Simulation summary

hexagonal YGaO3 (P63cm, hexagonal), Re atom occupying a Ga lattice site, 1/6 substitution; DFT-LDA (remark: doubtful: it includes the strain energy of another functional's geometry); energy of substitution: 4.7 eV
Sc2NiAg (P4/mmm, tetragonal); BEEF-vdW; theoretical VBM–CBM gap: 0.0 eV
rutile VO2; PBEsol+U; theoretical VBM–CBM gap: 0.0 eV [expt.: VO2 (phase not stated): band gap = 0.6 eV (insulating phase)]
EuGa2Al2 (I4/mmm), (100) surface, 4.2 Å film; GGA-PBEsol; γ_surf: 1.1 J m-2
Mg2ScSn3 (Cmmm, orthorhombic); r²SCAN+D3(BJ)-ATM; theoretical VBM–CBM gap: 0.0 eV
Y2SiS (I41/amd); HSE; incompressibility: 78 GPa
stannite-type Cu2HgSiTe4, Ru atom occupying a Hg lattice site, 1/4 substitution; DFT-LDA (remark: doubtful: it includes the strain energy of another functional's geometry); energy of substitution: 1.8 eV
Pd6Sn2Te (P-62m, hexagonal), neutral antisite Pd on the Sn sublattice, relative to the pure elements, supercell of 27 atoms; vdW-DF-cx (remark: doubtful: it includes the strain energy of another functional's geometry); formation energy: 1.5 eV